## amorphous Ga-Zn-O with Ga:Zn = 5:1, O atom (bonded to 3 Ga and 1 Zn; to 2 Ga and 1 Zn without the defect; 2.48 Å from the defect) at an O vacancy (charge 0; the missing O was bonded to 2 Ga and 1 Zn; nearest metals Ga at 1.3 Å, Zn at 1.8 Å, Ga at 2.4 Å, Ga at 2.9 Å and Zn at 3.5 Å)
HSE06 on r2SCAN geometries results
remark: such values missed their lab check; a learned potential made the glass
¹⁷O quadrupolar coupling constant C_Q: 3.44 MHz

## Ti diffusion along the coincidence interface of Ir(111) with Si-terminated 3C-SiC(111), matched at 4:3 surface cells, rotated by 30°, SiC strained by 1.9% and 1.9%
r2SCAN results
remark: this method missed its lab check; an idealized interface
activation energy for migration of the Ti–vacancy pair on Ir sites along [-101]: 3.03 eV
activation energy for migration of the Ti–vacancy pair on Ir sites along [1-21]: 3.03 eV